F-43m BP with [Ge_P] = 1.3×10²¹ cm⁻³ (3.12% of P sites), periodic array of neutral dopants, at the undoped r2SCAN lattice, no spin-orbit coupling by TASK on r2SCAN geometries (remark: not checked against measurements) → host-core-aligned shift of the valence band maximum (VBM) with doping 0.201 eV, fraction of spectral weight preserved at the valence band edge 93 %, proportion of the VBM wavefunction residing on Ge 5.3 %, dopant-induced CB edge shift (host-core reference) 0.082 eV, conduction-band-edge spectral weight after doping 98 %, Ge contribution to the conduction band minimum 0.9 %
ZnSe (F-43m) with P on 6.25% of the Se sites (1.4×10²¹ cm⁻³), periodic array of neutral dopants, at the undoped r2SCAN lattice, no spin-orbit coupling by HSE06 on r2SCAN geometries (remark: not checked against measurements) → host-core-aligned shift of the valence band maximum (VBM) with doping 0.214 eV, fraction of spectral weight preserved at the valence band edge 90 %, proportion of the VBM wavefunction residing on P 12 %, dopant-induced CB edge shift (host-core reference) 0.137 eV, conduction-band-edge spectral weight after doping 99 %, P contribution to the conduction band minimum 3.3 %
2H-stacked WS2 (P63/mmc) in which tellurium substitutes for 2.08% of the sulfur atoms (impurity density 7.7×10²⁰ cm⁻³), bulk layered crystal, periodic array of neutral dopants, at the undoped r2SCAN+rVV10 lattice, no spin-orbit coupling by LAK on r2SCAN+rVV10 geometries (remark: not checked against measurements) → host-core-aligned shift of the valence band maximum (VBM) with doping 0.011 eV, fraction of spectral weight preserved at the valence band edge 99 %, proportion of the VBM wavefunction residing on Te 0.7 %, dopant-induced CB edge shift (host-core reference) -0.023 eV, conduction-band-edge spectral weight after doping 98 %, Te contribution to the conduction band minimum 1.9 %
2H-stacked MoS2 (P63/mmc) in which iodine substitutes for 2.08% of the sulfur atoms (impurity density 7.7×10²⁰ cm⁻³), bulk layered crystal, periodic array of neutral dopants, at the undoped r2SCAN+rVV10 lattice, no spin-orbit coupling by HSE06 on r2SCAN+rVV10 geometries (remark: not checked against measurements; its carriers are neither clearly free nor bound) → host-core-aligned shift of the valence band maximum (VBM) with doping -0.010 eV, fraction of spectral weight preserved at the valence band edge 98 %, proportion of the VBM wavefunction residing on I 0.2 %, dopant-induced CB edge shift (host-core reference) -0.100 eV, conduction-band-edge spectral weight after doping 80 %, I contribution to the conduction band minimum 2.1 %
As-doped diamond (Fd-3m) with [As] = 1.4×10²¹ cm⁻³ (0.781 at.% on C sites), periodic array of neutral dopants, at the undoped r2SCAN lattice, no spin-orbit coupling by LAK on r2SCAN geometries (remark: not checked against measurements) → host-core-aligned shift of the valence band maximum (VBM) with doping -0.004 eV, fraction of spectral weight preserved at the valence band edge 99 %, proportion of the VBM wavefunction residing on As 1.1 %, dopant-induced CB edge shift (host-core reference) -0.140 eV, conduction-band-edge spectral weight after doping 97 %, As contribution to the conduction band minimum 6.3 %
V-substituted β-Ga2O3 (C2/m, V on Ga sites, V/(V+Ga) = 4.17 at.%, 1.6×10²¹ cm⁻³), periodic array of neutral dopants, site beside 6 O, at the undoped r2SCAN lattice, site symmetry m, no spin-orbit coupling by DFT-r2SCAN (remark: not checked against measurements) → host-core-aligned shift of the valence band maximum (VBM) with doping -0.013 eV, fraction of spectral weight preserved at the valence band edge 99 %, proportion of the VBM wavefunction residing on V 0.1 %, difference in valence band edge energy between spin channels (minority minus majority) 0.003 eV, dopant-induced CB edge shift (host-core reference) 0.117 eV, conduction-band-edge spectral weight after doping 97 %
cubic SrTiO3 (Pm-3m) with Ce/(Ce+Ti) = 6.25% (1.0×10²¹ cm⁻³), periodic array of neutral dopants, at the undoped r2SCAN lattice, no spin-orbit coupling by TASK on r2SCAN geometries (remark: not checked against measurements; forms that distort the whole host were lower) → host-core-aligned shift of the valence band maximum (VBM) with doping -0.030 eV, fraction of spectral weight preserved at the valence band edge 99 %, proportion of the VBM wavefunction residing on Ce 0.0 %, dopant-induced CB edge shift (host-core reference) 0.067 eV, conduction-band-edge spectral weight after doping 74 %, Ce contribution to the conduction band minimum 0.1 %
2H-stacked MoSe2 (P63/mmc) in which vanadium substitutes for 4.17% of the molybdenum atoms (impurity density 6.7×10²⁰ cm⁻³), bulk layered crystal, periodic array of neutral dopants, at the undoped r2SCAN+rVV10 lattice, no spin-orbit coupling by HSE06 on r2SCAN+rVV10 geometries (remark: not checked against measurements) → host-core-aligned shift of the valence band maximum (VBM) with doping 0.113 eV, fraction of spectral weight preserved at the valence band edge 96 %, proportion of the VBM wavefunction residing on V 5.4 %, dopant-induced CB edge shift (host-core reference) 0.042 eV, conduction-band-edge spectral weight after doping 99 %, V contribution to the conduction band minimum 1.3 %